Calculated properties

formula  symmetry  case  theory  remark  result
Cd3S2Te2Zn  P3m1  pressurized to 4.5 GPa  HSE  without LO-TO splitting  highest-frequency Γ mode without LO–TO splitting 333 cm⁻¹
HfO4Sn  C2/c  +1.5% (100) biaxial strain, out-of-plane dimension fixed  HSE06+BSE  -  589 nm refractive index with excitonic contributions included 2.214